vdW-DF3-opt1 run on hexagonal AlGa (P-6m2, #187), on the lattice of MgGa finished: density of states within about 0.2 eV of the Fermi energy = 0.440 states/eV per atom, average Fermi velocity = 14.31 10⁵ m/s
r2SCAN meta-GGA run on trigonal Ga2Al2N3P (P3m1, #156), on the lattice of In2Al2N3P finished: density of states within about 0.2 eV of the Fermi energy = 0.063 states/eV per atom
DFT-LDA run on rhombohedral Nb2Cr3Mo (R-3m, #166), +0.5% biaxial strain in the (0001) plane finished: density of states within about 0.2 eV of the Fermi energy = 1.264 states/eV per atom
DFT (PBEsol) run on Sn2GeSi2 (R-3m), +1.6% biaxial strain in the (0001) plane finished: density of states within about 0.2 eV of the Fermi energy = 0.131 states/eV per atom, E(ε) − E(0) = 4.972 meV/atom, ⟨σ_∥⟩ (tension positive) = 1.847 GPa